DFT results

At the r²SCAN level, a $\mathrm{Rh_{Si}}$ center (site 2 of 2) in 4H-silicon carbide (P6$_{3}$mc, #186) (substitution level 1/16) shows a substitution energy of 4.3 eV.
According to r²SCAN, Na$_{2}$CdGeO$_{4}$ (I$\bar{4}$, #82) has a lattice constant a of 5.131 Å and a lattice constant c of 8.813 Å.
According to GGA-PBEsol, KRb₃Al₄As₄O₂ (P1, #1) has an electron effective mass of 0.21 m_e.
At the r²SCAN level, Ag4Au2Cu (Immm) shows a formation energy of 0.0 eV/atom.
According to r²SCAN, Au$_{5}$Sn$_{2}$Sb$_{2}$(010) (C2/m, #12) (6.7 Å slab) (remark: doubtful: the cells may differ in a second way, such as a distortion that only some of them made, so their differences needn't come from the stated change) has a work function of 4.5 eV.
At the r²SCAN level, a neutral $\mathrm{V_{Al}}$ center (next to 3 P and 1 Sb) in In$_{3}$Al$_{3}$P$_{5}$Sb (Cm, #8) (36 atoms/cell) shows a mean outward shift of the defect site's first shell of neighbours of -0.503 Å and a largest shift of a host atom of 2.191 Å.
According to GGA-PBEsol, MgZn₂CdSSeTe₂ (P1, #1) has an energy of mixing from Zn2Cd2SSeTe2 and Mg2Zn2SSeTe2 in the P-4 structure of -0.621 meV/atom and a hole mass (harmonic mean over directions) of 0.299 m_e.
According to r²SCAN, a $\mathrm{Cu_{Ni}}$ center in Rh$_{2}$NiAl (Fm$\bar{3}$m, #225) (substitution level 1/8) (remark: doubtful) has a substitution energy of -0.1 eV.
At the HSE level, MgPb$_{2}$S$_{3}$(100) (Immm, #71) (7.9 Å slab) shows a calculated band gap of 2.3 eV.
At the M06-SX level, a neutral $\mathrm{As_{N}}$ center in In$_{4}$NP$_{2}$As (Pm, #6) (32 atoms/cell) shows a calculated gap between filled and empty levels of 0.065 eV.
At the GGA-PBEsol level, a two-dimensional (2D) nanosheet of CuZnBi (remark: doubtful) shows a density of states within about 0.4 eV of the Fermi level of 0.263 states/eV per atom.
According to SOGGA, a neutral $\mathrm{V_{Sr}}$ center (site 1 of 2) in Sr$_{3}$TaTi$_{2}$O$_{9}$ (P$\bar{3}$m1, #164) (vs. pure elements, 30 atoms/cell) (remark: doubtful: it includes the strain energy of another functional's geometry) has a formation energy of 3.9 eV.